Computed values

Crystal; System; Functional; Remark; Result
hydroxylated (101) surface of α-cristobalite SiO₂ with 4.9 single silanol groups nm⁻²; "etch step (*NH)2(*O)SiF + HF(g) → (*NH)(*O)SiF2···*NH2 (HF adding across the Si-N back bond; NH in place of two of the site's O neighbours), 1.63 nm² cell"; rev-vdW-DF2//r2SCAN+rVV10; not checked against measurements; "energy of adsorption before the reaction step (negative if bound) -0.55 eV; E(product) − E(separated reactants) -0.34 eV; reaction energy relative to the separated reactants, at the most favorable site found -0.41 eV"
Si(001)-(2×1):H at an in-plane strain of −3.0%; "reaction SiH4(g) + H* → SiH3* + H2(g) (exchange with a surface group; the molecule's Si atom gives one of its own H atoms to the leaving group, and takes the surface's) at a surface Si atom, 2.22 nm² cell"; rev-vdW-DF2//r2SCAN+rVV10; not checked against measurements; "energy of adsorption before reaction, with negative values for bound states -0.14 eV; E_rxn (separated products vs. separated reactants) -0.20 eV; product-complex energy relative to the separated reactants (products adsorbed, not yet desorbed) -0.24 eV; desorption energy E_des (gaseous product) 0.05 eV"